Calculated properties

Calculations on a (112) slab of scheelite-type silver pertechnetate with r²SCAN yield a surface formation energy of 0.24 J/m².
With RPBE, we obtain for the (010) surface of B33 ZrNi (space group Cmcm) an E_ads(N) from RPBE of -1.34 eV.
Calculations on Cs2SnSe3 (space group C2/m) with HSE06 yield a calculated VBM–CBM gap of 2.80 eV.
With r²SCAN, we obtain for Mg3Ag2 (space group R-3m) a modulus of rigidity (G) of 30 GPa and a Young's modulus of 77 GPa.
With r²SCAN+rVV10, we obtain for BaCuSn3 (space group I4mm, No. 107) a modulus of rigidity (G) of 26.9 GPa and a Young's modulus of 69.6 GPa.
With HSE06, we obtain for K3SbSeS3 (space group R3c, No. 161) a calculated VBM–CBM gap of 3.18 eV.
With r²SCAN, we obtain for Ni3Sn2Sb (space group Cmcm, No. 63) (remark: −0.11 eV and −0.69 eV on other faces) a r²SCAN adsorption energy of H of -0.619 eV.
Calculations on a neutral Se vacancy in BaYAgSe3 (space group Cmcm) (Se-rich) with r²SCAN+rVV10 yield a formation energy of 2.82 eV.